crystal	space group	system	functional	result
Ta6Ga2Ge9As	#5	(001) facet	r²SCAN	E_vac − EF 4.4 eV
K8Ba8BiNb7S32	#6	-	HSEsol	net spin moment 0.0 μB per atom